Cr₆Rh₅Pt (space group Immm) by PBEsol (remark: doubtful) => average volume per atom 12.6 Å³ per atom